Calculated properties

ZrTa2Fe3 in P4/mmm, spins ferromagnetic by HSE06 → density of states within about 0.4 eV of the Fermi level 0.610 states/eV per atom, spin polarisation near the Fermi level -7.09 %, largest spin moment on one atom 2.741 μB
Mg2Mo4NiRh5 in I4/mmm, -2% biaxial strain in the (001) plane by r²SCAN → density of states within about 0.4 eV of the Fermi level 0.628 states/eV per atom, mean in-plane stress, positive in tension -7.863 GPa
TiNb<sub>2</sub>MoS<sub>8</sub> in Imm2, 1 GPa by LDA → density of states within about 0.4 eV of the Fermi level 0.656 states/eV per atom
HfAgF<sub>6</sub> in P4/mmm, P4/mmm chemical order, 33% hetero-pairs by r2SCAN-L → density of states within about 0.4 eV of the Fermi level 0.128 states/eV per atom